Computed values

## Cs₂CdPbBr₆ (cesium cadmium lead bromide) (P4/mmm), (100) in-plane biaxial strain of -1.5%
DFT-r2SCAN results
energy relative to the unstrained cell: 3.529 meV/atom
mean in-plane stress, positive in tension: -0.951 GPa

## TaSnPtS₆ (tantalum tin platinum sulfide) (P3m1)
PBEsol+SOC results
density of states within about 0.2 eV of the Fermi level: 0.238 states/eV per atom

## MgCdZn₂O₄ (magnesium cadmium zinc oxide) (Amm2)
DFT-PBE results
lowest optical phonon at the zone centre (negative if imaginary): 54.58 cm⁻¹

## HgZnS2 (R3m), +1% biaxial strain in the (0001) plane
PET-OMat-S (machine-learned potential) results
volume: 24 Å³/atom

## K₂Ca₂AsBi (P4mm), in the unit cell of K₂Ca₂AsSb
DFT (LDA) results
shear modulus (Hill average): 11.03 GPa
Young's modulus (Hill average): 28.67 GPa
elastic constant C11: 46.40 GPa
elastic constant C12: 5.28 GPa
elastic constant C13: 17.97 GPa

## ZrTiVN₃ (zirconium titanium vanadium nitride) (P3m1)
MS2 results
density of states within about 0.2 eV of the Fermi level: 0.497 states/eV per atom

## VOCl (Pmmn)
r2SCAN+rVV10 results
net magnetic moment: 0.7 μB/atom

## SnGeN₂ (Ima2)
PBE0@PBE results
theoretical band gap: 1.9 eV